DFT results

[r²SCAN] tetragonal Fe3Co4Ga (space group P4/mmm, no. 123): mass density = 8.59 g cm⁻³, signed distance to the hull of all other phases (positive above) = 0 meV per atom, E_coh = 4.70 eV/atom, DOS at the Fermi level = 0.17 per eV per atom